Simulation summary

r²SCAN run on Ba2SrTeO6 (space group No. 12) finished: mass per unit volume = 6.12 g/cm^3
r²SCAN run on Ni2Ta9S6 (space group No. 189) finished: lightness (L*) = 73, CIELAB a* (+ red, − green) = 4, color parameter b* = 3, CIELAB chroma C* = 5